Q: What does HSE06 hybrid DFT give for CaGeSe2 [Pm]?
A: The theoretical E_gap is 1.1 eV.

Task: estimate the r2SCAN meta-GGA result for Ba5Sb3 [P6_3/mcm] (remark: the magnetic order is undecided).
Answer: net magnetization 0.1 μB per atom

Q: What does r²SCAN+rVV10 give for RbNa2P [Pmmn]?
A: The volume is 29 Å^3/atom.

Task: estimate the r2SCAN meta-GGA result for the Y3CBi (130) surface [Cmmm].
Answer: work function φ 2.8 eV

Q: What does r²SCAN+rVV10 give for ordered KSb0.5As0.5 [P2_1/c]?
A: The mass density is 3.38 g/cm3, the ΔE vs. competing phases is 21 meV/atom and the crystal binding energy relative to isolated atoms is 2.48 eV per atom.

Task: estimate the r2SCAN meta-GGA result for TiV2C [Cmcm].
Answer: net magnetization 0.0 μB per atom

Task: estimate the r²SCAN+D4 result for Y2SeCl2 [R-3m].
Answer: mass density 4.27 g/cm3, ΔE vs. competing phases 39 meV/atom and DOS(E_F) 0.41 per eV per atom

Task: estimate the strained cells' stresses (r²SCAN+rVV10) result for MgHgZn2Se4 [I-42m].
Answer: longitudinal modulus C_L as entered in AMSET 87 GPa

Q: What does r2SCAN meta-GGA give for ordered Sr0.5Ca0.5P [P-62m]?
A: The lattice thermal conductivity along the a axis at 300 K from the Boltzmann transport equation with r2SCAN is 5.10 W/m-K, the κ_L along b at 300 K (r2SCAN, phonon BTE) is 5.10 W/m-K, the phonon thermal conductivity along the c axis at 300 K from r2SCAN Boltzmann transport calculations is 5.53 W/m-K, the Λ at κ_cum/κ_L = 0.5 (r2SCAN phonon BTE, 300 K) is 34.4 nm, the r2SCAN-BTE orientationally averaged lattice thermal conductivity at 300 K in the isotopically pure limit is 5.29 W/m-K and the Γ_4ph/Γ_total of heat-carrying phonons at 300 K (r2SCAN, BTE) is 5.0 %.

Task: estimate the r2SCAN meta-GGA result for Sr2ScGaO5 [Ima2] (remark: without LO-TO splitting).
Answer: ω_max(Γ) 738 cm-1

Q: What does the RPA on formation and cohesion (on r²SCAN's orbitals) give for BaPdSi3 [I4mm]?
A: The formation energy E_f at the RPA level is -0.47 eV per atom and the RPA cohesive energy is 4.23 eV per atom.

Task: estimate the r2SCAN meta-GGA result for Mg2ZrO4 [P4_122].
Answer: rigidity modulus 73 GPa and modulus of elasticity in tension 188 GPa

Q: What does r2SCAN meta-GGA give for Cd2SnSiAs4 [I-4]?
A: The r2SCAN λ_ep at a hole doping of 0.05 h⁺/atom is 0.329, the r2SCAN ω_ln for hole doping of 0.05 per atom is 12.9 meV, the anisotropic T_c at a doping of 0.05 holes per atom (r2SCAN) is 0.1 K and the r2SCAN superconducting transition temperature at a doping of 0.05 holes per atom is 0.1 K.

Q: What does r²SCAN+rVV10 give for AgBSe2 [Cc]?
A: The net magnetization is 0.0 μB per atom.

Task: estimate the r2SCAN meta-GGA result for CaCu2Ga2 [I4/mmm].
Answer: imaginary part of the interband dielectric function averaged over 800–2500 nm 25.0, mean absorption cross section per unit volume of a small sphere in water at wavelengths from 700 to 1350 nm 4.3 μm² per μm³ and mean absorption cross section per unit volume of a small sphere in water at wavelengths from 400 to 700 nm 31.3 μm² per μm³

Task: estimate the r2SCAN meta-GGA result for the Ca5Ga6O14 (011) surface [Cmc2_1].
Answer: surface energy 1.2 J m-2

Task: estimate the r2SCAN meta-GGA result for the (001) surface of HoFe2B2 [I4/mmm].
Answer: surface energy 2.2 J m-2

Task: estimate the r2SCAN meta-GGA result for DyTiFe5Co6 [Imm2] (remark: 4f moments left out).
Answer: largest local moment 2.87 Bohr magnetons, μ_0M_s 1.46 T, abs(P(E_F)) 53 % and energy by which FM order is favored over the best competing order 89 meV per magnetic atom

Task: estimate the HSE06 hybrid DFT result for Aurivillius-phase SrBi2Nb2O9 [Cmc2_1].
Answer: heat of formation -2.3 eV per atom

Q: What does r2SCAN meta-GGA give for BaAu3Ga4 [P4/mmm]?
A: The mass density is 9.70 g/cm3, the ΔE vs. competing phases is -4 meV/atom, the crystal binding energy relative to isolated atoms is 3.44 eV per atom and the DOS(E_F) is 0.37 per eV per atom.

Task: estimate the r²SCANh result for alpha-Mg2SiO4.
Answer: heat of formation -3.1 eV per atom
Experiment gives it a formation enthalpy of -2173 kJ/mol (forsterite, 298.15 K).

Q: What does HSE06 hybrid DFT give for Mg2ZnAs2 [P3m1]?
A: The theoretical smallest valence-to-conduction band separation at the same k-point is 1.43 eV.

Task: estimate the r²SCAN+U result for MgFeGe2O6 [C2/c].
Answer: rigidity modulus 63 GPa and modulus of elasticity in tension 161 GPa

Q: What does r²SCAN+rVV10 give for Rb2S5 [P2_12_12_1]?
A: The heat of formation is -0.7 eV per atom.

Task: estimate the r²SCAN+rVV10 result for CeHf7O16 [P1].
Answer: volume 11 Å^3/atom

Task: estimate the r2SCAN meta-GGA result for the CaLaZn10 (11-22) surface [P6/mmm].
Answer: surface energy 1.1 J m-2

Q: What does r2SCAN meta-GGA give for V2AlC MAX phase [P6_3/mmc]?
A: The imaginary part of the interband dielectric function averaged over 800–2500 nm is 23.4, the mean absorption cross section per unit volume of a small sphere in water at wavelengths from 700 to 1350 nm is 6.5 μm² per μm³ and the mean absorption cross section per unit volume of a small sphere in water at wavelengths from 400 to 700 nm is 11.1 μm² per μm³.

Task: estimate the r²SCAN+rVV10 result for LiSn4S8 [R-3m].
Answer: plasma energy along the a direction 2.62 eV, plasma energy along the b direction 2.62 eV, c-axis plasma frequency 1.27 eV and free-carrier plasma frequency along the direction where it is highest 2.62 eV

Task: estimate the strained cells' stresses (r²SCAN+rVV10) result for RbNaTe [P4/nmm].
Answer: longitudinal modulus C_L as entered in AMSET 31 GPa

Q: What does anisotropic Eliashberg theory in r²SCAN give for NiPd2Sn4 [C2/m]?
A: The superconducting transition temperature from anisotropic Eliashberg theory with the r2SCAN functional is 0.0 K.

Q: What does linear response in r²SCAN give for BaSmAl4 [F-43m]?
A: The λ_e-ph is 0.50.

Q: What does r2SCAN meta-GGA give for L10 MnGa [P4/mmm]?
A: The net magnetization is 0.0 μB per atom.